## hydroxylated monoclinic ZrO2(-111) surface (4.5 bridging OH/nm²), surface Zr atom (bonded to 6 O; 1.3 Å below the adsorbate-free surface's top heavy atom) beside the adsorbed product of the step O-H* + GaMe3 → O-GaMe2* + CH4, coverage 0.75 per nm²
r²SCAN ΔSCF on r²SCAN+rVV10 geometries results
remark: its lab check passed, but had no case like this; the product may have lower forms; less sure for a transition metal in a compound
XPS chemical shift of Zr 3d5/2 from the substrate component: 0.38 eV
Zr 3d5/2 CLS in the initial-state approximation, relative to the substrate peak: 0.31 eV
final-state contribution to the Zr 3d5/2 core-level shift relative to the substrate peak: 0.07 eV